Computed values

DFT (PBEsol) gives Nb substituting for Ti (site 1 of 5) in TiAl [P3m1] (1 in 20) an energy of substitution of 0.29 eV. r2SCAN meta-GGA predicts that a V_{S}× center (next to 2 Cu and 2 Zr) in a sheet of Cu2ZrS3 (36-atom supercell) (remark: doubtful) has an EA of 4.61 eV. optB88-vdW predicts that Cs2TaCl4I2 [I4/mmm] (remark: doubtful: a missing or small moment may come from starting with too little spin, or none) has a density of states within about 0.4 eV of the Fermi energy of 0.780 states/eV per atom. HISS predicts that a (001)-oriented surface of BaAuGa [P2_13] (13.8 Å thick layer) has a density of states within about 0.2 eV of the Fermi energy of 0.302 states/eV per atom. PET-MAD-S 1.6 (machine-learned potential) gives HfAgGe2 [P4/nmm] a ΔH_f of -0.29 eV per atom. r2SCAN meta-GGA predicts that a (001)-oriented surface of magnesium orthogermanate [Fddd] (5.4 Å thick layer) has an ionization potential (IP) of 6.87 eV. GAM gives a neutral Cu interstitial in TiCu3S4 [P-43m] (32-atom cell) a density of states within about 0.4 eV of the Fermi energy of 0.669 states/eV per atom. PET-OMat-S (machine-learned potential) predicts that TaNb3Pt4Si4 [Pm] has a shear modulus (VRH average) of 88.02 GPa, a Young's modulus (Voigt–Reuss–Hill average) of 232.4 GPa, a largest normal-mode wavenumber at the simulation cell's Brillouin-zone center of 412.1 cm⁻¹, an enthalpy of mixing ΔH_mix from the Pnma end members NbPtSi and TaPtSi of -1.976 meV/atom, a Poisson's ratio ν_H in the Hill approximation of 0.320 and a longitudinal acoustic velocity (polycrystalline average) of 5.227 km/s.